Calculated properties

At the r²SCAN level, TiTaSi4 (No. 12) shows an electronic density of states near the Fermi level (within about 0.4 eV) of 0.377 states/eV per atom.
At the GGA-PBE level, Pt2Pd2GeSn (No. 47) shows an electronic density of states near the Fermi level (within about 0.4 eV) of 0.313 states/eV per atom.
At the WC level, Si2CGe (No. 156) shows an electronic density of states near the Fermi level (within about 0.4 eV) of 0.154 states/eV per atom.
According to GGA-PBEsol, a neutral carbon-on-boron antisite (C_B) in MgBC (No. 187) (simulation box of 36 atoms) has an electronic density of states near the Fermi level (within about 0.4 eV) of 0.173 states/eV per atom.
At the GGA-PBEsol level, Laves phase CsBi2 (No. 227) (remark: doubtful) shows an electronic density of states near the Fermi level (within about 0.4 eV) of 0.342 states/eV per atom.
According to GGA-PBEsol, a neutral W vacancy in TaWO4 (Cmmm) (24-atom cell) has an electronic density of states near the Fermi level (within about 0.4 eV) of 0.271 states/eV per atom.
At the GGA-PBEsol level, TiTa2NbC4 (No. 2) shows an electronic density of states near the Fermi level (within about 0.4 eV) of 0.319 states/eV per atom.
At the GGA-PBEsol level, substitutional copper on the iridium site (Cu_Ir) in Ir2AlSi2 (No. 164) (with 25% copper) shows an electronic density of states near the Fermi level (within about 0.4 eV) of 0.292 states/eV per atom.
According to GGA-PBEsol, Mo3Ir (Pm-3n) has an electronic density of states near the Fermi level (within about 0.4 eV) of 1.091 states/eV per atom.
At the TPSS level, substitutional aluminum on the cadmium site (Al_Cd) in SnCdSe2 (No. 123) (1 in every 8 substituted) shows an electronic density of states near the Fermi level (within about 0.4 eV) of 0.177 states/eV per atom.
At the LDA level, substitutional niobium on the vanadium site (Nb_V) in Pt2Mo-type VNi2 (20% Nb-doped, under -0.5% (100) epitaxial strain) shows an electronic density of states near the Fermi level (within about 0.4 eV) of 0.847 states/eV per atom.
According to r²SCAN+rVV10, CSi4 (No. 12) has an electronic density of states near the Fermi level (within about 0.4 eV) of 0.075 states/eV per atom.
According to GGA-PBE, substitutional chlorine on the tellurium site (Cl_Te) in a sheet of HfSeTe (with 14.3% chlorine) (remark: doubtful) has an electronic density of states near the Fermi level (within about 0.4 eV) of 0.226 states/eV per atom.
According to PBE+rVV10L, BiNb2Ge2Sb (No. 99) has an electronic density of states near the Fermi level (within about 0.4 eV) of 0.298 states/eV per atom.
According to LDA, TaWMo (No. 107) has an electronic density of states near the Fermi level (within about 0.4 eV) of 0.460 states/eV per atom.
According to GGA-PBE, ZrTi3Si4 (Pm) (remark: doubtful: the average over energy may be far from the value at the Fermi level itself, and can even change the other way) has an electronic density of states near the Fermi level (within about 0.4 eV) of 0.408 states/eV per atom.
At the GGA-PBEsol level, substitutional carbon on the nitrogen site (C_N) (next to 3 La, 1 N and 3 Ti) in La2TiMoN4 (No. 187) (1 in every 16 substituted) shows an electronic density of states near the Fermi level (within about 0.4 eV) of 0.232 states/eV per atom.
According to PBE+rVV10L, substitutional indium on the aluminum site (In_Al) in CuAlSe2 (No. 38) (1 in every 9 substituted) has an electronic density of states near the Fermi level (within about 0.4 eV) of 0.205 states/eV per atom.
At the RPBE level, substitutional zinc on the aluminum site (Zn_Al) in AlGaAs2 (No. 123) (1 in every 8 substituted) shows an electronic density of states near the Fermi level (within about 0.4 eV) of 0.485 states/eV per atom.
At the GGA-PBEsol level, a neutral xenon interstitial defect (Xe_i) in skutterudite LaRu4P12 (simulation box of 34 atoms) shows an electronic density of states near the Fermi level (within about 0.4 eV) of 0.151 states/eV per atom.
Measurements on Ta2N (P63/mmc) find a Young's modulus of 350 GPa (as-sputtered, less dense than annealed film, on sapphire, nanoindentation). According to GGA-PBEsol, Ta2N (P-31m) has an electronic density of states near the Fermi level (within about 0.4 eV) of 0.360 states/eV per atom, a G_Hill of 157.1 GPa, a Young's modulus E in the Hill approximation of 402.0 GPa, an elastic modulus C11 of 500.7 GPa, an elastic modulus C12 of 186.5 GPa and an elastic modulus C13 of 216.1 GPa.
At the PW91 level, a neutral copper vacancy defect (Vac_Cu) (site 6 of 6) in Cu6SeS5 (No. 156) (simulation box of 36 atoms) shows an electronic density of states near the Fermi level (within about 0.4 eV) of 0.407 states/eV per atom.
According to LDA, As substituting for Se in Sc2CuS3Se (P-6m2) (1 in 4) has an electronic density of states near the Fermi level (within about 0.4 eV) of 0.462 states/eV per atom, a total spin magnetic moment of the cell of 0.000 Bohr magnetons and a largest atomic spin magnetic moment of 0.000 Bohr magnetons.
According to r²SCAN+rVV10, Ag2MnSiO4 (No. 164) (at a (0001) biaxial strain of +3%, indices referred to the ordered structure's axes) has an electronic density of states near the Fermi level (within about 0.4 eV) of 0.219 states/eV per atom, a spin polarisation in the vicinity of the Fermi level of -35.79 % and a largest atomic spin magnetic moment of 2.825 Bohr magnetons.